DFT results

PET-MAD-S 1.6 (machine-learned potential) run on Hg5Se4Te4Zn3 [Cm], P1 chemical order, 58% hetero-pairs finished: V/N = 29.8 Å³/atom
GAM run on MnFe5PtPd [Amm2] (remark: doubtful: it relaxed to a cell whose proportions differ from the given one's by over 8%) finished: V/N = 13.8 Å³/atom
DFT (r2SCAN) run on Fe3Mn13 [Amm2], -2.4% equibiaxial strain in (100) (remark: doubtful: it relaxed to a cell whose proportions differ from the given one's by over 8%) finished: V/N = 14.0 Å³/atom
DFT (PBEsol) run on Hg4S2SeSn4Te5 [P2/m] finished: V/N = 26.4 Å³/atom
PET-OMat-S (machine-learned potential) run on Co3Fe5Ni6 [Cm] finished: V/N = 11.1 Å³/atom
DFT (r2SCAN) run on Co5Zr [F-43m] finished: V/N = 12.6 Å³/atom
DFT (r2SCAN) run on ordered HgSe0.125Te0.875 [Pmm2], +1.2% equibiaxial strain in (001) finished: V/N = 35.0 Å³/atom
r2SCAN+D3(BJ) run on Br3HSi [P63] finished: V/N = 29.8 Å³/atom
SOGGA run on IrO6RhSr [P-31m] finished: V/N = 13.6 Å³/atom
DFT (r2SCAN) run on LuAlB2O6 [R-3] finished: V/N = 9.5 Å³/atom
PET-OMat-S (machine-learned potential) run on Co4MoNb5 [P4/mmm], -1% equibiaxial strain in (001) (remark: doubtful: it relaxed to a cell whose proportions differ from the given one's by over 8%) finished: V/N = 15.1 Å³/atom
DFT (r2SCAN) run on MgCd2ZnTe4 [R3m], -1.5% biaxial strain in the (0001) plane finished: V/N = 32.6 Å³/atom
PET-OMAD-S (machine-learned potential) run on KS [P63/mmc], started as wurtzite finished: V/N = 39.0 Å³/atom
SevenNet-0 (machine-learned potential) run on BeGeNa2O4 [I-4] finished: V/N = 11.6 Å³/atom
DFT (r2SCAN) run on GeLaNi [P63/mmc] finished: V/N = 21.2 Å³/atom
hybrid DFT (HSE06) run on ordered Cd0.75Hg0.25S [Amm2], +0.75% equibiaxial strain in (010) finished: V/N = 27.2 Å³/atom